Computed values

Task: estimate the LDA on r2SCAN+rVV10 geometries result for a wurtzite Al₀.₆₇Sc₀.₃₃N(0001) capacitor with short-circuited Mo(110) electrodes (8 cation planes thick, ordered alloy with zigzag chains of the rarer cation, bcc Mo strained to fit the film, abrupt single-domain model, with Al in place of all the outermost cations at its top interface, polarized toward the top interface) (remark: not checked against measurements).
Answer: shift of the top interface's electron barrier from the stoichiometric interface's -0.08 eV

Q: What does RPBE on r2SCAN+rVV10 geometries give for a shorted capacitor of polar (Pca21) Hf0.5Zr0.5O2 (001) between W(110) electrodes (8 cation planes thick, ordered alloy, bcc W strained to fit the film, abrupt single-domain model, polarization counted from cubic fluorite, with Zr in place of all the outermost cations at its top interface, polarized toward the top interface) (remark: not checked against measurements)?
A: The shift of the top interface's electron barrier from the stoichiometric interface's is 0.09 eV.

Task: estimate the r2SCAN+rVV10 result for a wurtzite AlN(0001) capacitor with short-circuited Pt(111) electrodes (8 cation planes thick, fcc Pt strained to fit the film, abrupt single-domain model, with 2/3 N added for each outermost cation at its top interface, polarized away from the top interface) (remark: not checked against measurements; an electrode reconstructed; an electrode reconstructed in the reference capacitor).
Answer: shift of the top interface's electron barrier from the stoichiometric interface's 0.27 eV

Task: estimate the LDA on r2SCAN+rVV10 geometries result for a shorted capacitor of polar (Pca21) Hf0.5Zr0.5O2 (001) between N-ended TiN(111) electrodes (8 cation planes thick, ordered alloy, rock-salt TiN strained to fit the film, abrupt single-domain model, polarization counted from cubic fluorite, with 1/2 O added and 1/2 H added for each outermost cation at its top interface, polarized toward the top interface) (remark: not checked against measurements; an electrode reconstructed; an electrode reconstructed in the reference capacitor).
Answer: shift of the top interface's electron barrier from the stoichiometric interface's -1.74 eV